Simulation summary

| formula | space group | system | functional | remark | smallest-magnitude principal component of the carbon-13 HFC tensor [MHz] | ¹³C hyperfine tensor eigenvalue with the second-largest absolute value [MHz] | A(¹³C) principal value (largest in magnitude) [MHz] | core spin-polarisation contribution to the ¹³C Fermi contact term [MHz] |
|---|---|---|---|---|---|---|---|---|
| C | Fd-3m | substitutional Pd dopant, charge 0, spin 1, about C3v symmetry, nucleus: C with 4 C at 1.54 to 1.56 Å, 2.95 Å from the atom with the most spin, mean of 3 alike | HSE06 | - | 6.50 | 8.20 | 8.22 | -1.02 |
| 4H-SiC | P63mc | Si on C's site next to interstitial O, 4H polytype, charge -1, spin 1/2, on the hexagonal site of C, about Cs symmetry, nucleus: C with 4 Si at 1.86 to 1.89 Å, 3.28 Å from the atom with the most spin | HSE06 | this charge is never the stable one | 24.7 | 25.2 | 39.0 | -4.48 |